CoNi$_{3}$Cu$_{2}$ (space group P4mm, tetragonal), (110)-oriented surface, 7.0 Å thick film by GAM -> vacuum work function 4.47 eV